{"formula": "ScAl", "sg": "Pm-3m", "case": "Cr on Sc's site, rich limits set by the pure elements or spontaneous vacancies, ignoring other compounds", "xc": "PBEsol on r²SCAN geometries", "remark": "not checked against measurements", "heat of solution of bulk chromium at the Sc-rich limit [eV]": 1.66, "heat of solution of bulk chromium at the Al-rich limit [eV]": 0.72}
{"formula": "gaseous GeH2(PMe3)", "case": "name: dihydrido(trimethylphosphine)germanium", "xc": "binary-encounter-Bethe (BEB) theory on G0W0 levels//ωB97X-D3(BJ)", "remark": "this method missed its lab check", "σ_max (total electron-impact ionization) [Å²]": 18.8}
{"formula": "α-cristobalite SiO2(101) with 4.9 single silanols per nm²", "case": "surface O atom (bonded to H and Si, and to Cu of the adsorbate; level with the adsorbate-free surface's top heavy atom) beside the adsorbed product of the step O-H* + Cu(dmap)2 → O-Cu(dmap)* + Hdmap (dmap = 1-dimethylamino-2-propoxo), coverage 0.61 per nm²", "xc": "HSE06 ΔSCF on r²SCAN+rVV10 geometries", "remark": "its lab check passed, but had no case like this; the product may have lower forms", "O 1s binding energy (referenced to the vacuum level of the adsorbate-free surface, calibrated to one measured line) [eV]": 538.94, "oxygen 1s core-electron binding energy shift (ΔCEBE) from the same level in the substrate [eV]": 0.99}
{"formula": "initial transition state for cleaving the Si-Si bond of SiH2(SiH3)-SiH3 (cluster model of Si) with aqueous F⁻", "case": "2 further explicit waters, etchant at 1 mol/L, associative path; at this point: Si-F forms", "xc": "B3LYP-D4/C-PCM", "Si–Si distance to the leaving group [Å]": 2.342, "imaginary frequency magnitude [1/cm]": 97, "length of the forming Si–F bond [Å]": 2.181, "angle of the bond being formed to the leaving-group bond [deg]": 78}
{"formula": "monoclinic HfO2(010) between W(110) electrodes with 5.6 more O per nm²", "case": "O atom (bonded to 2 Hf at 2.05 to 2.17 Å and 2 W at 2.08 to 2.34 Å; 2.4 Å from the defect's centre; 1.8 Å into the monoclinic HfO2(010) from the electrode's outer plane) at interstitial H (1.3 Å outside the electrode's outer plane) in a stack", "xc": "LAK ΔSCF on r²SCAN geometries", "remark": "atoms' shifts narrowly missed their lab check; one small model of the interface; the shift's zero is unsure by a few tenths of an eV", "ΔBE(O 1s) vs. the defect-free m-HfO2(010) mean at 3–5.5 Å from the metal [eV]": -0.04}
{"formula": "4H-SiC", "sg": "P63mc", "case": "C on Si's site next to Si on C's site, 4H polytype, charge +1, spin 1/2, on the hexagonal site of C and the quasi-cubic site of Si, about Cs symmetry, nucleus: C with 4 Si at 1.87 to 1.91 Å, 3.11 Å from the atom with the most spin, mean of 2 alike", "xc": "hybrid DFT (HSE06)", "smallest-magnitude principal component of the carbon-13 HFC tensor [MHz]": 6.11, "intermediate-magnitude principal value of the ¹³C hyperfine tensor [MHz]": 6.32, "A(¹³C) principal value (largest in magnitude) [MHz]": 43.7, "core contribution to A_iso(¹³C) [MHz]": -14.2}
{"formula": "bare monoclinic HfO2(-111)", "case": "reaction SiH3* → SiH2* + H* (further dissociation; following SiH3(NiPr2) → SiH3* + NiPr2*; the grafted Si is bonded to one O of the surface), 1.31 nm² cell", "xc": "transition-state theory on rev-vdW-DF2//r²SCAN+rVV10", "remark": "not checked against measurements", "log10 of the first-order rate constant for barrier crossing in 1/s at 100 °C": 0.9, "log10 of the first-order rate constant for barrier crossing in 1/s at 200 °C": 3.2, "log10 of the first-order rate constant for barrier crossing in 1/s at 300 °C": 4.7, "log10 of the first-order rate constant for barrier crossing in 1/s at 400 °C": 5.8}
{"formula": "cubic Y2O3", "sg": "Ia-3", "case": "Hf on Y's site next to interstitial O, charge -1, on the Y site with 6 O at 2.25 to 2.33 Å", "xc": "DFT (r2SCAN)", "remark": "such values missed their lab check", "defect-induced change in the 1s binding energy of one oxygen atom 1.0 Å from the center of the defect (initial-state model, relative to the perfect crystal) [eV]": -0.82, "O 1s BE(defective) − BE(pristine), initial state only, 2-atom mean for the lower-valued of 2 kinds of site at 2.1 Å from the defect centre [eV]": -0.30, "initial-state chemical shift of the oxygen 1s binding energy, referenced to the perfect lattice, for the atom with the higher value of 2 distinct kinds lying 2.1 Å from the centre of the defect [eV]": -0.18, "defect-induced change in the 1s binding energy of one oxygen atom 2.7 Å from the center of the defect (initial-state model, relative to the perfect crystal) [eV]": 0.00, "defect-induced change in the 1s binding energy of one oxygen atom 3.0 Å from the center of the defect (initial-state model, relative to the perfect crystal) [eV]": -0.11, "defect-induced change in the 1s binding energy of one oxygen atom 3.3 Å from the center of the defect (initial-state model, relative to the perfect crystal) [eV]": -0.45}